We ran G0W0 with spin-orbit coupling on In2TeSe4 (No. 87) and found that its calculated band gap is 2.26 eV.

When K2US4 (No. 139) is calculated with r2SCAN, the calculated band gap is 0.61 eV.

When PdPt2P6 (No. 58) is calculated with HSE06, the calculated band gap is 0.00 eV.

When BeGeF6 (No. 148) is calculated with HSE06, the calculated band gap is 8.60 eV.

When HfTiSn2O6 (No. 160) is calculated with r2SCAN, the calculated band gap is 2.30 eV.

We ran r2SCAN on CuAu3O6 (No. 1) and found that its calculated band gap is 0.69 eV.

We ran DD-RSH-CAM with spin-orbit coupling on K2BeSe2 (No. 72) and found that its calculated band gap is 4.79 eV.

When YSc4N4 (I4/m) is calculated with PBEsol, the calculated band gap is 0.00 eV.

We ran HSE06 on MnGe2O6 (No. 58) and found that its calculated band gap is 2.98 eV.

When rock-salt PbS is calculated with HSE06+D3, the calculated band gap is 0.64 eV. Experimentally, it has a band gap of 0.42 eV (NaCl type, 300 K, direct).

When NaAlBiSb3 (No. 62) is calculated with HSE06, the calculated band gap is 0.40 eV.

We ran DD-r2SCANH with spin-orbit coupling on CuAu2TaTe4 (No. 111) and found that its calculated band gap is 1.45 eV.

When BiTa3O9 (Pc) is calculated with HSE06, the calculated band gap is 4.41 eV.

When Ti2Po3O10 (No. 2) is calculated with HSE06, the calculated band gap is 3.29 eV.

When TeO2 (P3221) is calculated with HSE06, the calculated band gap is 3.73 eV. When TeO2 (amorphous) is measured, the optical gap is 3.44 eV.

When CdZn2As2 (No. 142) is calculated with HSE06, the calculated band gap is 0.79 eV.

When trirutile Ta2VO6 is calculated with HSE06, the calculated band gap is 1.62 eV.

We ran PBEsol on Li2PtIn (F-43m) and found that its calculated band gap is 0.00 eV.

When Al4SnSb2Se (No. 121) is calculated with HSE06, the calculated band gap is 1.49 eV.

We ran G0W0 with spin-orbit coupling on Cd4OS3 (No. 31) and found that its calculated band gap is 1.95 eV.

When CdBe2Te3 (No. 9) is calculated with r2SCAN+rVV10, the calculated band gap is 2.29 eV.

When AlNb2O6 (P42/mnm) is calculated with r2SCAN, the calculated band gap is 0.80 eV.

When K2GeSb2 (No. 72) is calculated with HSE06, the calculated band gap is 0.87 eV.

When Ba2VN3 (No. 64) is calculated with HSE06, the calculated band gap is 2.40 eV.